Within TPSSh, SbBr3 (P-1) is found to have a calculated min. direct gap of 2.774 eV.

Within MACE-MPA-0+D3(BJ) (machine-learned potential), Ga$_6$Se$_5$S (#156) (remark: without LO-TO splitting) is found to have an ω$_{max}$(Γ) of 314 cm⁻¹.

Within HSE12s, intermetallic MgTiTa (#129) is found to have a density of states within about 0.2 eV of the Fermi energy of 0.643 states/eV per atom.

In3PSb2 (I-4m2) was studied in HSE, where its lowest optical phonon frequency at Γ (imaginary shown as negative) equals 41.91 cm⁻¹.

Within r²SCAN, AlIn$_3$As$_2$Sb$_2$ (#156) (remark: without LO-TO splitting) is found to have an ω$_{max}$(Γ) of 339 cm⁻¹.

W3Mo (Immm) was studied in HISS, where its calculated energy gap equals 0.00 eV.

Within GGA-PBEsol, NaKAsH (#156) (on the lattice of KNaPH) is found to have a lowest optical phonon frequency at Γ (imaginary shown as negative) of 63.17 cm⁻¹, a mean clamped-ion dielectric constant of 5.524 and an isotropically averaged refractive index n(λ → ∞) of 2.350.

B$_5$N$_2$P$_2$As (#119) (at 5 GPa) was studied in GFN1-xTB (tight binding), where its volume equals 9.5 Å³/atom.

Within LDA, intermetallic ScMn$_5$ (#216) (remark: not the ground state) is found to have a calculated energy gap of 0.00 eV.

Within r²SCAN, scandium vanadium oxide (Sc$_2$V$_2$O$_7$) (#12) is found to have an average distance d$_{avg}$ from V to the 4 nearest atoms of 1.801 angstrom.

intermetallic CoNi$_7$ (#225) was studied in HSE, where its spin polarization near the Fermi level equals -47.83 %, its modulus of rigidity (Hill average) equals 88.52 GPa, its Young's modulus (Voigt–Reuss–Hill average) equals 215.9 GPa, its elastic stiffness c11 equals 161.3 GPa, its elastic stiffness c12 equals 112.0 GPa and its elastic stiffness c44 equals 192.5 GPa.

Nb2ReZn (P4/mmm) was studied in HSE, where its elastic stiffness c13 equals 178.1 GPa, its elastic stiffness c33 equals 192.7 GPa, its elastic stiffness c44 equals 109.3 GPa, its Poisson's ratio from the Hill-averaged bulk and shear moduli equals 0.332, its aggregate compressional wave velocity V$_P$ equals 5.144 km/s and its S-wave velocity of the polycrystalline material equals 2.578 km/s.

MgZn2S3 (R3m) (on the lattice of CdZn2S3) was studied in HSE, where its calculated min. direct gap equals 3.502 eV.

silver zinc gallium oxide (AgZn$_2$GaO$_4$) (#121) was studied in r²SCAN, where its formation enthalpy equals -1.47 eV/atom.

intermetallic MoPt$_4$ (#87) (-0.5% biaxial strain in the (001) plane) was studied in PET-OMat-S (machine-learned potential), where its total energy per atom referenced to zero strain equals 0.704 meV atom⁻¹ and its average in-plane normal stress (+ tensile, − compressive) equals -1.501 GPa.

Within GGA-PBEsol, PdKRb$_2$Cl$_5$F (#8) is found to have a volume of 26.6 Å³/atom.

CsGeSbCl$_6$ (#149) was studied in GGA-PBEsol, where its bulk elastic modulus equals 14 GPa.

Within r²SCAN, Mo$_2$Si$_3$C$_5$ (#160) (+2% biaxial strain in the (0001) plane) is found to have a lowest optical phonon frequency at Γ (imaginary shown as negative) of 82.54 cm⁻¹.

silver zinc hafnium telluride (Ag$_2$ZnHfTe$_4$) (#82) was studied in GGA-PBEsol, where its elastic Debye temperature θ$_D$ equals 134.9 K.

BaHOBr (#186) was studied in MACE-MPA-0 (machine-learned potential), where its volume equals 24.6 Å³/atom.

AlInCuLiTe$_4$ (#82) was studied in r²SCAN, where its formation enthalpy equals -0.60 eV/atom.

Cd2CuInS4 (I-42m) was studied in DD-r2SCANH, where its calculated energy gap equals 1.55 eV.

nickel platinum oxide (NiPtO$_3$) (#148) was studied in CHGNet 0.3.0 (machine-learned potential), where its modulus of rigidity (Hill average) equals 38.04 GPa, its Young's modulus (Voigt–Reuss–Hill average) equals 105.0 GPa, its Poisson's ratio from the Hill-averaged bulk and shear moduli equals 0.379, its aggregate compressional wave velocity V$_P$ equals 4.628 km/s, its S-wave velocity of the polycrystalline material equals 2.041 km/s and its elastic Debye temperature θ$_D$ equals 308.7 K.

Within vdW-DF-cx, intermetallic Ta$_2$MoNi (#123) is found to have a calculated energy gap of 0.00 eV.